Simulation summary

- excess Rh atom in non-crystalline ZnSnO3, defect charge -1, EF at mid-gap, mean over cells (lowest-energy site in each): PBEsol on r2SCAN geometries (remark: not checked against measurements; a learned potential made the glass) solution energy relative to bulk Rh 2.21 eV, dissolution energy with respect to a free Rh atom -4.46 eV